DFT results

film of Pm-3m ScAl3 (110) on Fd-3m CoCr2O4 (110), lattice match 2 by r2SCAN+rVV10 -> minimum interfacial distance 1.82 Å, potential step due to the interface dipole -0.683 eV
film of P-3m1 Hf2N2S (01-11) on P42/mnm TiO2 (101), lattice match 2 by r2SCAN+rVV10 -> W_sep 1.88 J/m2, minimum interfacial distance 1.92 Å, potential step due to the interface dipole 0.172 eV
film of R-3c Zr3O (10-11) on Fm-3m Cu (100), lattice match 4 by r2SCAN+rVV10 -> W_sep 2.97 J/m2, minimum interfacial distance 2.54 Å, Φ(film) − Φ(substrate) -1.37 eV
I4/mmm Ba2ZrO4 (110) covered by P-3m1 Mg3Nb6O11 (01-12) by r2SCAN+rVV10 with HSE06 band edges -> valence band offset ΔE_v (positive if lower in the substrate) 3.33 eV, conduction band offset ΔE_c (positive if lower in the substrate) -0.0961 eV
film of Fd-3m TiW (111) [bcc (111)] on Pnma Sn2S3 (001) by r2SCAN+rVV10 with HSE06 band edges (remark: this method failed a lab check: a barrier's change between two metals on one substrate) -> Schottky barrier Φ_n 0.844 eV, Schottky barrier Φ_p 0.380 eV
Fm-3m Cs2PbCl6(110) on P4/nmm AgLaOS(102) by r2SCAN+rVV10 -> W_sep 0.710 J/m2, minimum interfacial distance 2.42 Å, potential step due to the interface dipole 1.37 eV
I-43d Cu15Si4(110) on Fm-3m Cu(100) by r2SCAN+rVV10 -> W_sep 3.18 J/m2, minimum interfacial distance 2.33 Å, Φ(film) − Φ(substrate) -0.0667 eV
film of TaN on AlGaAs2 (110) by r2SCAN with HSE06 band edges (remark: this method failed a lab check: a barrier's change between two contacts on one III–V crystal; this method failed a lab check: a barrier's change between two nitrides or other such compounds on Si or Ge) -> Schottky barrier Φ_n 0.513 eV, Schottky barrier Φ_p 1.23 eV